First-principles data

Crystal & Space group & Method & Remark & Energy of mixing from Hf2Fe2IrRhAl2 and Hf2Fe2IrRhIn2 in the P-4m2 structure [meV/atom] \\
\hline
orthorhombic Hf2Fe2IrRhAlIn & #24 & rev-vdW-DF2 & doubtful: it includes the strain energy of another functional's geometry & 3.017 \\